Ta$_{2}$MoN$_{3}$ in R32, +2% uniaxial strain along [0001], other dimensions held / GGA-PBEsol / average DOS within approximately ±0.2 eV of the Fermi level 0.397 states/eV per atom / E$_{strain}$ 9.941 meV per atom / uniaxial stress (tension positive) 15.10 GPa
TiNi2Ga in P4/mmm / DFT-LDA / average DOS within approximately ±0.2 eV of the Fermi level 0.801 states/eV per atom / mean Fermi velocity ⟨v$_{F}$⟩ 2.666 10⁵ m/s
Ba$_{2}$CoGa in R3m / GGA-PBEsol / average DOS within approximately ±0.2 eV of the Fermi level 1.167 states/eV per atom / G$_{Hill}$ 3.41 GPa / polycrystalline Young's modulus (Hill) 9.61 GPa / elastic stiffness c11 34.96 GPa / elastic stiffness c12 29.29 GPa / elastic stiffness c13 6.68 GPa
Zr$_{3}$MnO in Pm$\bar{3}$m, -3% uniaxial strain along [110] / GGA-PBEsol / average DOS within approximately ±0.2 eV of the Fermi level 0.856 states/eV per atom / spin polarisation in the vicinity of the Fermi level -16.47 % / largest local spin magnetic moment μ$_{spin}$ 3.349 Bohr magnetons / E$_{strain}$ 7.406 meV per atom / uniaxial stress (tension positive) -4.445 GPa
YRhCoP$_{2}$ in I$\bar{4}$m2, on the lattice of CaRhCoP2 / HSE / average DOS within approximately ±0.2 eV of the Fermi level 0.206 states/eV per atom / spin polarisation in the vicinity of the Fermi level 16.73 % / largest local spin magnetic moment μ$_{spin}$ 1.677 Bohr magnetons
RbNiSe$_{2}$ in I$\bar{4}$m2 / OFR2 / average DOS within approximately ±0.2 eV of the Fermi level 0.709 states/eV per atom / mean Fermi velocity ⟨v$_{F}$⟩ 3.898 10⁵ m/s
Lu$_{2}$AsTe in R$\bar{3}$m / LDA (VWN) / average DOS within approximately ±0.2 eV of the Fermi level 0.363 states/eV per atom / mean Fermi velocity ⟨v$_{F}$⟩ 6.226 10⁵ m/s
ordered Sc$_{3}$Si$_{0.5}$Ge$_{0.5}$C in Fm$\bar{3}$m, +1.6% biaxial strain in the (001) plane / HSE03 / average DOS within approximately ±0.2 eV of the Fermi level 0.428 states/eV per atom / E$_{strain}$ 7.813 meV per atom / mean in-plane stress σ$_{∥}$ (positive = tensile) 4.335 GPa
LuGeBi in Cmcm / PBEsol+SOC / average DOS within approximately ±0.2 eV of the Fermi level 0.361 states/eV per atom
VPt$_{2}$Al in Fm$\bar{3}$m / GGA-PBEsol / average DOS within approximately ±0.2 eV of the Fermi level 1.175 states/eV per atom / mean Fermi velocity ⟨v$_{F}$⟩ 2.587 10⁵ m/s / spin polarisation in the vicinity of the Fermi level 46.03 % / largest local spin magnetic moment μ$_{spin}$ 1.481 Bohr magnetons
TiRu$_{2}$ in P$\bar{6}$m2, on the lattice of MoRu2 / HSE / average DOS within approximately ±0.2 eV of the Fermi level 0.792 states/eV per atom
HfRuN$_{2}$ in Pmma / r²SCAN / average DOS within approximately ±0.2 eV of the Fermi level 0.421 states/eV per atom
BaPtP$_{2}$ in P2/m / HISS+SOC / average DOS within approximately ±0.2 eV of the Fermi level 0.051 states/eV per atom
PtNiAgAl$_{3}$ in P4mm / r²SCAN / average DOS within approximately ±0.2 eV of the Fermi level 0.278 states/eV per atom
Au$_{4}$CuGa in Cmmm / SCAN+rVV10 / average DOS within approximately ±0.2 eV of the Fermi level 0.316 states/eV per atom
LaYPd$_{2}$ in P4/mmm / GGA-PBEsol / average DOS within approximately ±0.2 eV of the Fermi level 0.858 states/eV per atom / mean Fermi velocity ⟨v$_{F}$⟩ 4.501 10⁵ m/s / G$_{Hill}$ 22.77 GPa / polycrystalline Young's modulus (Hill) 62.82 GPa / elastic stiffness c11 120.0 GPa / elastic stiffness c12 67.66 GPa